Simulation summary

With r²SCAN, we obtain for the (001) surface of Ba5Sr2O5(O2)2 (space group I4/mmm) an energy of adsorption of H2O of -0.42 eV.
Calculations on pyrochlore Mn2Sc2O7 (331) with r²SCAN (remark: may be polar) yield a surface energy per unit area of 1.6 J/m².
With r²SCAN, we obtain for silver metavanadate (space group Pnma, no. 62) a magnetic moment of 0.0 Bohr magnetons per atom.
Calculations on ZnGaZrN3 (space group P6_3mc, no. 186) with HSE06 yield a calculated band gap of 2.9 eV.
Calculations on La4GaN5 (space group Cmc21) with r²SCAN+rVV10 yield a ΔHf of -1.4 eV atom⁻¹.
With r²SCAN, we obtain for Ti20PtCu16P24Te8 (space group P-3m1, no. 164) a calculated density of 5.66 g cm⁻³, a formation energy with respect to competing phases of 68 meV atom⁻¹, an energy of cohesion of 4.55 eV atom⁻¹ and a Fermi-level density of states of 0.32 per eV per atom.
With r²SCAN, we obtain for Hf2WC3 (space group P63/mmc) a ΔHf of -0.8 eV atom⁻¹.
Calculations on Mg3W2O8(O2) (space group C2/c) with r²SCAN+U yield a calculated density of 5.90 g cm⁻³ and a formation energy with respect to competing phases of 123 meV atom⁻¹.